## migration of the Cl atom deeper into Cu at its (100) surface, 1.7 Cl·nm⁻², most stable surface site → most stable 2.15–4.3 Å subsurface site
r²SCAN+rVV10 + harmonic transition-state theory on rescaled rev-vdW-DF2 geometries and vibrations results
remark: not checked against measurements; a lower route may have been missed; the saddle leads to a state with a displaced host atom
log10 k (k in s⁻¹) at 200 °C: -56.9
log10 k (k in s⁻¹) at 300 °C: -45.0
log10 k (k in s⁻¹) at 400 °C: -36.6

## non-crystalline In-Ga oxide of metal composition In:Ga = 1:2, O atom (bonded to 3 Ga; 3.51 Å from the defect) at interstitial H (charge -1; as H on metal; nearest metals Ga at 1.5 Å, Ga at 2.5 Å, Ga at 3.0 Å, Ga at 3.1 Å and Ga at 3.3 Å)
LAK on r²SCAN geometries results
remark: such values missed their lab check; a learned potential made the glass; usually not the lowest form at this charge
¹⁷O C_Q: 5.26 MHz

## non-crystalline In-Ga oxide of metal composition In:Ga = 3:1, O atom (bonded to 2 In and 1 Ga; 2.84 Å from the defect) at an O vacancy holding one H (charge +1; as H on metal; the missing O was bonded to 2 In and 2 Ga; nearest metals Ga at 1.9 Å, In at 2.3 Å, Ga at 2.4 Å, In at 2.5 Å and Ga at 3.4 Å)
r2SCAN results
remark: not checked against measurements; a learned potential made the glass; the structure isn't a minimum in HSE06; includes a lasting rearrangement of the glass; without the cell's charged background, about 0.2 eV higher per unit of positive charge; with the core hole its sign may differ
initial-state chemical shift of the O 1s binding energy from its mean in the defect-free film: 0.00 eV
initial-state chemical shift of the O 1s XPS binding energy from the same atom's defect-free value: 0.10 eV

## MFM capacitor at V = 0 (film: Pca21 ZrO2 (001), both electrodes: Hf (0001)), 8-cation-plane film, Hf (hcp) strained to match, abrupt contacts, single-domain state, P vs. cubic fluorite
PBEsol on r²SCAN+rVV10 geometries results
remark: not checked against measurements
electric field across the film thickness (negative when opposing the polarisation): -0.9 MV/cm

## 4H-SiC in P63mc, interstitial As, 4H polytype, neutral, 1 unpaired electron, 1e20 defects/cm³
PBEsol (partly with r²SCAN force constants) + T-matrix and Boltzmann transport results
remark: the same calculation in r2SCAN missed its lab check; leaves out scattering by the defect's spin or reorientation; from a small supercell, whose images affect the defect strongly; rough, as a distortion around the defect is nearly unstable
κ_lat perpendicular to c at 300 K: 131 W/(m·K)
lattice thermal conductivity along the c axis at 300 K: 120 W/(m·K)

## wurtzite AlN, complex formed by an Al vacancy and Sc at the Al position, charge -2, spin 1/2, about C1 symmetry, nucleus: Sc with 5 N at 1.93 to 2.72 Å, part of the defect, 4.36 Å from the atom with the most spin
r²SCAN on HSE06 geometries results
remark: transition-metal guests' couplings missed their lab check
a_iso(⁴⁵Sc): -0.42 MHz
anisotropic hyperfine constant b of ⁴⁵Sc (A∥ = a + 2b): -0.33 MHz

## TiSi2 in Cmcm, #63, C49 (a < c < b), tension along [100] with the remaining stresses relaxed
r2SCAN results
minimum phonon frequency over q-points commensurate with a small supercell at a tensile strain of 10% (excluding acoustic modes at Γ, imaginary given as negative): 3.54 THz
minimum phonon frequency over q-points commensurate with a small supercell at a tensile strain of 12.5% (excluding acoustic modes at Γ, imaginary given as negative): 2.17 THz

## vacancy-compensated Er-doped Hf0.5Zr0.5O2 in the antipolar Pbca structure, 6.25% Er on cation sites, 1.56% V_O on O sites, epitaxially strained to the (111) plane of the polar phase at 0% biaxial strain, in its own lowest-energy orientation, single Hf15Zr15Er2O63 SQS
LDA results
remark: not checked against measurements; 4f levels left out
calculated Eg (counting any defect levels): 3.48 eV

## GaN(10-10) (clean surface), Cl atom (bonded to 2 Ga of the surface) of reacted Si2Cl6 (split into Cl4Si2 (on Ga and N) and 2 × Cl (on Ga)), adsorbate coverage of 1.01 per nm²
r²SCAN ΔSCF on r²SCAN+rVV10 geometries results
remark: not checked against measurements; other products may be lower
Cl 2p3/2 XPS chemical shift referenced to the Cl atom bonded to Si in the free Si2Cl6 molecule: -2.48 eV
Cl 2p3/2 binding-energy shift excluding final-state relaxation, relative to Cl bound to Si in gaseous Si2Cl6: -0.44 eV
final-state component ΔE_final of the Cl 2p3/2 shift from Cl bonded to Si in Si2Cl6 gas: -2.04 eV

## adsorbed CH2 on Si-terminated CoSi2(111) carrying 5.4 pre-adsorbed N per nm², A = 1.12 nm²
rev-vdW-DF2 results
remark: this method missed its lab check on clean surfaces; the surface itself rearranges; the layer rearranges into a lower form than its reference; may include a further rebuilding of the surface; the layer is metastable
ΔEf [CH4(g)/H2(g) reference]: 0.78 eV
ΔΔE_ads vs. clean surface (positive = weaker binding): -0.01 eV

## Cu replacing Mo at the coincidence heterointerface of the tetragonal polymorph of MoSi2, (110) face, and the Ta-terminated (0001) face of WC-prototype TaN, one solute atom per 0.71 nm², with TaN strained 2.8% and 2.5% to fit a 4:9 surface-cell match at 0.1° rotation
PBEsol results
remark: the same calculation in r2SCAN missed its lab check; an idealized interface, with no sites tried inside the TaN; the conductor would break within itself first
solute-induced change in the work of separation per solute atom in the Rice-Wang model, solute on the TaN side after fracture (negative = embrittling): 0.55 eV

## bare Mo(110) surface, band of the bend of CH bonded to two C and two Mo (mixed with the C-C stretch of CH bonded to two C and Mo; the highest in wavenumber of 7 such; one mode per cell) at the reacting site before the step C5H5* → C5H4* + H* (earlier: Cp is adsorbed alone), simulation cell of 1.1 nm²
r²SCAN+rVV10 results
remark: such values missed their lab check in r2SCAN+rVV10
harmonic normal-mode frequency: 1357 cm^-1
harmonic frequency ω of the deuterated analog (D for H): 1232 cm^-1

## antiferrodistortive SrTiO3, W at the Ti position, spin state with total moment 0 μB for defect charge +2 and 1 μB for defect charge +1
HISS results
remark: depends on the cell's size; may include a distortion of the host itself; such values missed their lab check
lattice relaxation energy in charge state +2, starting from the relaxed structure of charge state +1: 1.07 eV
mean number of phonons emitted (Huang–Rhys factor) on relaxing in charge state +2 from the charge +1 geometry: 18
ħω_eff, charge state q = +2, along the +2/+1 configuration coordinate: 54 meV
ħω_eff, charge state q = +1, along the +2/+1 configuration coordinate: 53 meV
free-to-bound emission linewidth at 0 K (hole capture in charge state +1): 0.62 eV

## solid Gd(C5Me5)2(C6H8N) (C6H8N has SMILES Cc1ccc(C)[n-]1), hypothetical P21/c molecular crystal with 4 formula units in the primitive cell, packing taken from the Y analog
rev-vdW-DF2 results
mean Gd-N bond length: 2.319 Å
mean Gd-C bond length: 2.683 Å
shortest intermolecular C···H distance: 2.51 Å
nearest H–H distance between neighbouring molecules: 2.15 Å
nearest C–C distance between neighbouring molecules: 3.42 Å

## non-crystalline In-Zn oxide of metal composition In:Zn = 5:1, O atom (bonded to 3 In at 2.09 to 2.25 Å), sample 5, generated by quenching, no defect introduced
r²SCAN with semicore states results
remark: such values missed their lab check; a learned potential made the glass
¹⁷O C_Q: 3.65 MHz

## rutile GeO2, complex formed by Ga at the Ge position and Al at the Ge position, charge 0, spin 1, about Cs symmetry, nucleus: O with 2 Ge at 1.85 to 1.89 Å and 1 Al at 1.89 Å, 2.68 Å from the atom with the most spin, mean of 2 alike
HSE06 results
p contribution to the site's PAW-sphere spin magnetisation: 0.032 electrons

## Al3Sc in Pm-3m, #221, L12 structure, tension along [100] at a constant pressure of 8 GPa, other stresses relaxed, stress and strain taken relative to the hydrostatic state
r2SCAN results
remark: not checked against measurements; approximate; only a few wavevectors were tested
ideal strength (true stress, limited by phonon instability): 21.6 GPa
tensile ε_eng at instability onset: 15.6 %

## non-crystalline In-Ga oxide of metal composition In:Ga = 2:1, O atom (bonded to 3 In and 1 Ga at 2.10 to 2.24 Å), sample 5, generated by quenching, no defect introduced
r²SCAN with semicore states results
remark: such values missed their lab check; a learned potential made the glass
¹⁷O C_Q: 2.65 MHz

## non-crystalline In–Ga–Zn oxide with [In]:[Ga]:[Zn] = 1:3:6, O atom (neighbours Zn at 1.93 Å (which has 4 O), Zn at 1.97 Å (4 O), Zn at 1.98 Å (3 O), Zn at 2.01 Å (3 O); 1.94 Å from the defect) at an O vacancy with one H 4.2 Å away (charge -1; as H on metal; the missing O was bonded to 1 Ga and 3 Zn; the metals nearest to the vacant site are Zn at 1.4 Å, Zn at 1.4 Å, Zn at 1.6 Å, Zn at 3.4 Å and Zn at 3.4 Å)
HSE06 on r²SCAN geometries results
remark: such values missed their lab check; a learned potential made the glass; metals trap two of the electrons, and in HSE06 such forms are almost never as stable as charge +1; the sign means little, as η is near 1
¹⁷O C_Q: -2.27 MHz
ηQ: 0.85

## gaseous NbF5(py), name: pentafluoro(pyridine)niobium
ωB97M-V//ωB97X-D3(BJ) results
positive-ion energy change on relaxing from the neutral's geometry: -0.33 eV
anion relaxation energy (E_relaxed − E_neutral geometry): -0.52 eV

## GaN:Zn,Zr (8.33 and 8.33 cat%, respectively), layered hexagonal structure with the layers fixed flat, epitaxially strained to the (0001) plane of the wurtzite phase at -2% biaxial strain, single Ga40Zn4Zr4N48 SQS
r²SCAN+rVV10 results
effective number of nearest neighbors of Ga: 3.1
mean Ga bond length: 1.828 Å
effective number of nearest neighbors of Zn: 3.0
mean Zn bond length: 1.879 Å
effective number of nearest neighbors of Zr: 3.8
mean Zr bond length: 2.010 Å

## non-crystalline Ga-Zn oxide of metal composition Ga:Zn = 1:1, O atom (bonded to 2 Ga and 2 Zn; 3.35 Å from the defect) at interstitial H (charge +1; as a hydroxyl; nearest metals Ga at 2.4 Å, Zn at 2.4 Å, Ga at 2.7 Å, Ga at 2.7 Å and Zn at 2.9 Å)
LAK on r²SCAN geometries results
remark: such values missed their lab check; a learned potential made the glass; includes a lasting rearrangement of the glass
¹⁷O C_Q: 3.86 MHz

## non-crystalline In–Ga–Zn oxide with [In]:[Ga]:[Zn] = 2:1:1, O atom (bonded to 2 In, 1 Ga and 1 Zn; 2.79 Å from the defect) at an O vacancy with one H 2.3 Å away (charge -1; as H on metal; the missing O was bonded to 1 In, 1 Ga and 1 Zn; the metals nearest to the vacant site are Ga at 1.6 Å, In at 1.8 Å, Zn at 2.6 Å, Zn at 2.9 Å and Ga at 3.4 Å)
r2SCAN results
remark: such values missed their lab check; a learned potential made the glass; metals trap two of the electrons, and in HSE06 such forms are almost never as stable as charge +1
¹⁷O C_Q: 2.51 MHz
ηQ: 0.86

## first intermediate in the aqueous cleavage of the Si-N bond of SiF2-NH in the ring SiF2NH(SiH2NH)3 (a cluster model of silicon nitride) by water, 3 further explicit waters, in pure water, associative path; at this point: adduct
B3LYP-D4/C-PCM results
Si–N distance to the leaving group: 1.722 Å
new Si–O bond length: 1.901 Å
bond angle between the newly attached and departing groups: 89 degrees

## bare Ir(111), O atom (bonded to C and Ti) of intact adsorbed Ti(OiPr)4, coverage 0.63 per nm²
r²SCAN ΔSCF on r²SCAN+rVV10 geometries results
remark: not checked against measurements; a charge-transfer final state, so the main line may lie higher
core-level O 1s binding-energy shift (relative to O bonded to C and Ti in gaseous Ti(OiPr)4, after adding the adsorbate-free surface's work function): 0.60 eV
final-state (screening) part of the O 1s shift (relative to O bonded to C and Ti in gaseous Ti(OiPr)4, after adding the adsorbate-free surface's work function): -1.94 eV

## (0001)-oriented wurtzite Al0.67Sc0.33N between shorted (110)-oriented molybdenum electrodes, 8 cation planes thick, ordered alloy with zigzag chains of the rarer cation, bcc Mo strained to fit the film, single domain, with 1/3 O added for each outermost cation at its top interface, at the top electrode
TASK on r²SCAN+rVV10 geometries results
remark: the same calculation in r2SCAN+rVV10 missed its lab check; an interface reacted; includes any change in the interface's bonding
ΔφBn on switching P from pointing toward the electrode to pointing away from it: 0.20 eV

## Ni(TMEDA)(C2H5)Cl* + H* → Ni(TMEDA)Cl* + C2H6* on Ni(111), tmeda: tetramethylethylenediamine
RPBE//rev-vdW-DF2 results
remark: the barrier may be far too high, as the path may not begin at the reactant's lowest pose; only an estimate, as no saddle converged; further bonds break past the saddle
ΔE‡ from the separately adsorbed reactants: 0.24 eV

## zinc blende InP, complex formed by Se at the P position and a P-on-In antisite, charge +1, C3v symmetry, local vibrational mode: the 5th highest of 5, in a phonon gap
r2SCAN results
fractional contribution of the defect's phosphorus atom to the kinetic energy of the mode: 0.61
mode kinetic energy fraction on the largest contributor of the 3 P neighbors 2.27 Å from the defect's P: 0.07
mode kinetic energy fraction on the 2nd largest contributor of the 3 P neighbors 2.27 Å from the defect's P: 0.07
proportion of the mode's vibrational kinetic energy localized on one P neighbor 2.27 Å from the P of the defect (3rd highest of 3 such neighbors): 0.06
kinetic energy fraction of the mode localized on a Se atom near the defect: 0.04
vibration angle of the defect's P atom from a ⟨111⟩ direction: 1 degrees

## cleavage of AlH(CH3)2Cl* into AlH(CH3)2* and Cl* on the Al/Cu-terminated (101) surface of θ-phase CuAl2
harmonic transition-state theory on r²SCAN+rVV10//rev-vdW-DF2 results
remark: the same calculation in rev-vdW-DF2 missed its lab check on barriers
lg(k_rev/s⁻¹) at 300 °C, site-normalised, unit coverages: 8.9

## niobium (110) surface, bare before adsorption, with 1.1 × 10¹⁴ O atoms/cm² adsorbed, reaction H2O(g) → O(surface) + H2(g), cell area 0.92 nm²
r²SCAN+rVV10 results
remark: this method missed its lab check
integral reaction energy at this coverage, averaged from zero coverage: -2.68 eV

## silicon–oxygen bond rupture by F⁻ in water for the SiF3–OAl(OH)2(H2O) cluster representing aluminum silicate, extra explicit waters: 3, etchant: 1 M, mechanism: associative
r²SCAN-D4/SMD//B3LYP-D4 results
remark: this method missed its lab check; includes the metal's uptake of water; the metal may hold too few waters; forms with a further bridge, which can be much lower, were left out
G(reactant complex) − G(separated reactants) at 25 °C: -26.9 kJ mol⁻¹
ΔG_TS1 relative to the sum of the isolated reactants (Si–F bond making, T = 25 °C): -12.4 kJ mol⁻¹
relative free energy ΔG of the adduct IM1 at 25 °C (separated reactants taken as zero): -37.6 kJ mol⁻¹
relative Gibbs energy of TS2 (hydrogen transfer, 25 °C, separated reactants as zero): -28.3 kJ mol⁻¹
Gibbs energy ΔG of the 2nd intermediate (addition complex) relative to the infinitely separated reactants at 25 °C: -31.0 kJ mol⁻¹
ΔG(TS3, Si–O formation) vs. separated reactants at 25 °C: -16.2 kJ mol⁻¹

## Pd_5 on F-terminated TiN(111), F filling every site of the next N layer, lowest-energy isomer identified, without surface reaction
r²SCAN+rVV10 results
remark: this method missed its lab check; rests on an intact structure that is metastable against reacting with the surface; this method wrongly makes the bulk metal magnetic; an idealized termination
E/atom above the bulk metal: 2.22 eV